Computed values

DFT (PBEsol) gives HfO2 in P42/nmc (remark: doubtful) a harmonic mean of the directional hole effective masses of 1.244 m_e.

DFT (PBE) predicts that SnGeSi2O8 in C2 has a harmonic mean of the directional hole effective masses of 3.501 m_e and an E_mix (ref. SnSiO4 and GeSiO4, both C2221) of 1.301 meV/atom.

DFT (PBE) predicts that La2Y2ScAl3O12 in P-4 has a harmonic mean of the directional hole effective masses of 1.092 m_e.

r2SCAN meta-GGA gives Y4CaCdSe8 in F-43m a harmonic mean of the directional hole effective masses of 0.571 m_e.

PBE+D3(BJ) gives a 2D form of Bi4Sb2Se3Te6 in Cm (1 layer) (remark: doubtful) a harmonic mean of the directional hole effective masses of 0.291 m_e.

PBE+D4 gives Ga4AlAs5 in I-4 a harmonic mean of the directional hole effective masses of 0.101 m_e.

r2SCAN meta-GGA predicts that Sc2In4O9 in Cm has a harmonic mean of the directional hole effective masses of 1.247 m_e.

r2SCAN meta-GGA predicts that Sc3In2GaN6 in C2/m (remark: doubtful) has a harmonic mean of the directional hole effective masses of 0.431 m_e.

PBE+D3(BJ) gives a 2D form of HfPt3S3Se5 in Pm (1 layer) a harmonic mean of the directional hole effective masses of 0.300 m_e.

DFT (PBEsol) gives LiAgNb2N3F3 in C2 (remark: doubtful) a harmonic mean of the directional hole effective masses of 0.701 m_e.

WC gives AgInI2 in I4/mcm a harmonic mean of the directional hole effective masses of 0.325 m_e.

LAK predicts that Na3Cl2Br in P-6m2 has a harmonic mean of the directional hole effective masses of 1.206 m_e.